Simulation summary

DFT-r2SCAN predicts that an O vacancy with added 2 F near the interface of HfO2 on Ge(001) (0.4 Å into the amorphous HfO2 from interface 1, the upper (001) face of Ge against HfO2) (remark: one site in one model; shallow levels aren't counted; includes a wider rearrangement of the stack) has a thermodynamically stable charge state across the entire band gap of Ge of 0.00 e.